Formula; Symmetry; Theory; Shear modulus of elasticity [GPa]; Elastic modulus (E) [GPa]
Ca3Cu2O5; Immm; r2SCAN; 72; 181